Simulation summary

DFT (r2SCAN) predicts that LaZn2GaGe in P4/nmm, no. 129 has an absorption of a small sphere in water (400 to 700 nm) of 11 μm²/μm³ and an absorption of a small sphere in water (700 to 1350 nm) of 4.4 μm²/μm³. DFT (r2SCAN) gives Ba2Au5Ge2 in P4/mmm, no. 123 an absorption of a small sphere in water (400 to 700 nm) of 22 μm²/μm³ and an absorption of a small sphere in water (700 to 1350 nm) of 6.8 μm²/μm³. DFT (r2SCAN) gives CaYPtCu in Amm2, no. 38 an absorption of a small sphere in water (400 to 700 nm) of 23 μm²/μm³ and an absorption of a small sphere in water (700 to 1350 nm) of 6.2 μm²/μm³. DFT (r2SCAN) predicts that NdOs2B2 in Fddd, no. 70 has an absorption of a small sphere in water (400 to 700 nm) of 13 μm²/μm³ and an absorption of a small sphere in water (700 to 1350 nm) of 4.3 μm²/μm³. DFT (r2SCAN) gives La8Al in I4/mmm, no. 139 an absorption of a small sphere in water (400 to 700 nm) of 13 μm²/μm³ and an absorption of a small sphere in water (700 to 1350 nm) of 3.2 μm²/μm³. DFT (r2SCAN) predicts that SrIrAl9 in P63/mmc, no. 194 has an absorption of a small sphere in water (400 to 700 nm) of 10 μm²/μm³ and an absorption of a small sphere in water (700 to 1350 nm) of 3.5 μm²/μm³. DFT (r2SCAN) gives CaCuSn2 in Cmcm an absorption of a small sphere in water (400 to 700 nm) of 12 μm²/μm³ and an absorption of a small sphere in water (700 to 1350 nm) of 5.5 μm²/μm³. DFT (r2SCAN) predicts that MgAgIn in I4mm, no. 107 has an absorption of a small sphere in water (400 to 700 nm) of 8.1 μm²/μm³ and an absorption of a small sphere in water (700 to 1350 nm) of 2.5 μm²/μm³. DFT (r2SCAN) predicts that AuSnIrS3 in Cmcm, no. 63 has an absorption of a small sphere in water (400 to 700 nm) of 10 μm²/μm³ and an absorption of a small sphere in water (700 to 1350 nm) of 3.7 μm²/μm³. DFT (r2SCAN) gives ZrPd7Sb2 in I4/mmm, no. 139 an absorption of a small sphere in water (400 to 700 nm) of 13 μm²/μm³ and an absorption of a small sphere in water (700 to 1350 nm) of 4.2 μm²/μm³. DFT (r2SCAN) gives Ca2NiIn8 in P4/mmm, no. 123 an absorption of a small sphere in water (400 to 700 nm) of 12 μm²/μm³ and an absorption of a small sphere in water (700 to 1350 nm) of 2.7 μm²/μm³. DFT (r2SCAN) predicts that Ni9CuGe2 in P4/mmm, no. 123 has an absorption of a small sphere in water (400 to 700 nm) of 17 μm²/μm³ and an absorption of a small sphere in water (700 to 1350 nm) of 3.2 μm²/μm³. DFT (r2SCAN) gives BaMg4In in Cmcm, no. 63 an absorption of a small sphere in water (400 to 700 nm) of 16 μm²/μm³ and an absorption of a small sphere in water (700 to 1350 nm) of 5.6 μm²/μm³. DFT (r2SCAN) gives Zr2Ru6B in Fm-3m, no. 225 an absorption of a small sphere in water (400 to 700 nm) of 10 μm²/μm³ and an absorption of a small sphere in water (700 to 1350 nm) of 4.8 μm²/μm³. DFT (r2SCAN) gives MgPd6Zn5 in Cmmm, no. 65 an absorption of a small sphere in water (400 to 700 nm) of 26 μm²/μm³ and an absorption of a small sphere in water (700 to 1350 nm) of 4.8 μm²/μm³. DFT (r2SCAN) predicts that Mg2GaBi in P4/mmm has an absorption of a small sphere in water (400 to 700 nm) of 11 μm²/μm³ and an absorption of a small sphere in water (700 to 1350 nm) of 3.3 μm²/μm³.